Computed values

Formula, Space group, Theory, Schottky barrier for electrons against GaN(10−10) by r2SCAN+rVV10 with HSE06's edges [eV], Schottky barrier for holes against GaN(10−10) by r2SCAN+rVV10 with HSE06's edges [eV]
β-MoGe2, I4/mmm, r2SCAN+rVV10 with HSE06's edges, 1.23, 2.01
NbGe2, I4/mmm, r2SCAN+rVV10 with HSE06's edges, 1.09, 2.16